the gas-phase reaction SiFCl3 → SiFCl2 + Cl
functional: PBE0-D3(BJ)
initial-state Si-Cl bond length for the ligand that is lost: 2.015 Å
total Mayer-Wiberg bond order to the leaving ligand: 0.93
inverse compliance constant of the breaking bond: 320 N/m
q_Bader(LG), reactant (LG = leaving group): -0.74 e
electronic dissociation energy to unrelaxed fragments: 464 kJ/mol

gas-phase reaction SiCl → Si + Cl
functional: PBE0-D3(BJ)
initial-state Si-Cl bond length for the ligand that is lost: 2.068 Å
total Mayer-Wiberg bond order to the leaving ligand: 1.19
inverse compliance constant of the breaking bond: 258 N/m
q_Bader(LG), reactant (LG = leaving group): -0.76 e
electronic dissociation energy to unrelaxed fragments: 432 kJ/mol